optB88-vdW gives ReFeB2 in Amm2 a magnetic moment of 0.40 μB/atom.